crystal	symmetry	functional	formation energy [eV/atom]	measured
Si$_{2}$O$_{3}$Cl$_{2}$	#148	r²SCAN+rVV10	-2.5	-
PbAc$_{3}$Ga$_{5}$O$_{14}$	#150	r²SCAN	-2.5	-
Mg$_{30}$CrVO$_{32}$	#123	r²SCAN+U	-3.0	-
RbLiMnTe$_{2}$	#119	r²SCAN+rVV10	-1.1	-
dichromium phosphide	#62	r²SCAN	-0.4	-
C$_{6}$H$_{7}$ClIN	#29	r²SCAN+rVV10	-0.1	-
BaRh12B6	R-3m	r²SCAN	-0.4	-
Ba$_{3}$In$_{9}$Bi$_{2}$	#71	r²SCAN	-0.5	-
C2H2AgN7O4	P212121, #19	r²SCAN+rVV10	0.2	-
Sc$_{3}$Cu$_{2}$In$_{4}$	#12	r²SCAN	-0.4	-
SrPTe$_{3}$	#14	r²SCAN+rVV10	-0.8	-
NaTlSn2Se4	P2/m	r²SCAN+rVV10	-0.6	-
Pd$_{2}$NiAl	#139	r²SCAN	-0.5	-
Ti2Ni9Al	P4/mmm	r²SCAN	-0.5	-
NiSi(BO3)2	R-3	r²SCAN+U	-2.5	-
RbB$_{3}$H$_{8}$	#63	r²SCAN	-0.3	-
PbCd$_{2}$UO$_{6}$	#148	r²SCAN	-2.1	-
Sr$_{2}$NiGa$_{7}$	#115	r²SCAN	-0.4	-
Ho$_{2}$Zn$_{17}$	#194	r²SCAN	-0.3	-
TlSc$_{3}$N$_{2}$	#194	r²SCAN	-1.6	-
FeRh5Ga2	I4/mmm	r²SCAN	-0.4	-
Cd(SH)Cl	Pmn21	r²SCAN	-0.8	-
CuSe	Cmcm	r²SCAN+rVV10	-0.1	formation enthalpy -36.8 kJ/mol (β, 298 K)
MnPtCr$_{2}$O$_{8}$	#65	r²SCAN+U	-1.7	-
NiAuAl2	P4/mmm	r²SCAN	-0.5	-
RaEuSi$_{4}$N$_{7}$	#186	r²SCAN	-1.3	-
Ni5CuZn3	P-62m	r²SCAN	-0.1	-
Rb$_{2}$RuTa$_{3}$O$_{12}$	#166	r²SCAN	-2.4	-
Tl$_{2}$Sb$_{2}$OF$_{10}$	#13	r²SCAN	-2.4	-
Zr$_{4}$ZnAlN$_{2}$	#187	r²SCAN	-1.1	-
CaCu$_{2}$F$_{6}$	#139	r²SCAN	-2.6	-
RhPt$_{9}$Cu$_{2}$	#123	r²SCAN	-0.1	-